Computed values

At the r2SCAN+rVV10 level, the reaction [C6H5O]* + HfCl4 → Cl* + [C6H5O]HfCl3 at a full inhibitor layer of phenol (bound by phenol → C6H5O* + H*; 1.7 per nm²) on a-Si3N4 slab terminated by NH2 (4.3 nm⁻²) and NH (4.3 nm⁻²) (1.16 nm² surface unit cell) (remark: one patch of a glass that a learned potential made; the slab has a lower form) shows a partial charge of the reacting Si atom at the transition state from Bader analysis of 3.07 e, a partial charge of the reacting O atom at the transition state from Bader analysis of -1.30 e, a partial charge of the reacting Hf atom at the transition state from Bader analysis of 2.51 e and a partial charge of the reacting Cl atom at the transition state from Bader analysis of -0.71 e.
At the r2SCAN+rVV10 level, (cyclopentadienyl)indium adsorbed on a full inhibitor layer of aniline (bound by aniline + OH* → C6H6N* + H2O; 4.5 per nm²) on amorphous Al2O3 with 7.2 OH per nm² (1.11 nm² cell) (remark: one patch of a glass that a learned potential made; the slab has a lower form) shows a smallest separation between an H atom of the molecule and an C atom of an inhibitor of 2.69 Å, a Δz of the precursor's In from the undisturbed layer's top heavy atom, positive above it of 3.7 Å and a Bader charge of the adsorbate of 0.01 e.
At the optB88-vdW//r2SCAN+rVV10 level, the reaction MoO2(acac)2 → C10H13MoO6* + H* (by C-H scission; MoO2(acac)2 = bis(acetylacetonato)dioxomolybdenum) on bare Ru(0001) (1.57 nm² cell) (remark: r2SCAN+rVV10 missed its lab check on barriers; a bond of the adsorbed molecule is much longer than in the gas; a structure isn't fully relaxed) shows an activation energy from the adsorbed state of 0.23 eV.
At the transition-state theory on optB88-vdW//r2SCAN+rVV10 level, tricarbonyl(trimethylenemethane)ruthenium adsorbed on a full inhibitor layer of thiophene (bound by thiophene → C4H3S* + ½ H2; 4.7 per nm²), less one molecule per cell, on bare Cu(111) (1.48 nm² cell, gas at 10 Pa) (remark: not checked against measurements; the inhibitors move aside, over an unknown barrier; with estimated vibrations) shows a log10 of the fractional coverage of physisorbed or chemisorbed intact molecules in equilibrium with the gas at 250 °C, not counting reactions of -5.9.